DFT results

PBE gives a 2D slab of HfZrTe2Se2 an average nearest-neighbor distance ⟨dNN⟩ of 2.753 Å, a geometric thickness (center to center of the outermost atoms) of 3.366 Å, an a of 3.872 Å, a b of 6.702 Å and an avg. NN distance at the Zr site (6 neighbors) of 2.809 Å.

LDA predicts that Ga3PAs2 (space group Imm2) (on the lattice of In3PAs2) has an average nearest-neighbor distance ⟨dNN⟩ of 2.549 Å and an avg. NN distance at the Ga site (4 neighbors) of 2.585 Å.

PBEsol gives CdZnW2O8 (space group P2, monoclinic) (lattice parameters set to MgZnW2O8 values) an average nearest-neighbor distance ⟨dNN⟩ of 1.871 Å and an avg. NN distance at the Cd site (6 neighbors) of 2.182 Å.

PBE gives Cs2Zn2Cl3Br3 (space group P-6m2) (+2.4% biaxial strain in the (10-10) plane, other dimensions held) an average nearest-neighbor distance ⟨dNN⟩ of 2.818 Å, a shortest Zn–neighbor distance in the first coordination shell of 2.502 Å and a longest Zn bond length in the first coordination shell of 2.673 Å.